Computed values

MgCd7S5Se3 in No. 156 | r2SCAN meta-GGA | density 4.748 g/cm³ | average nearest-neighbor distance 2.549 angstrom | unit-cell edge length a 4.213 angstrom | unit-cell edge length c 27.49 angstrom | Cd-site bond length averaged over the 4 nearest neighbours 2.586 angstrom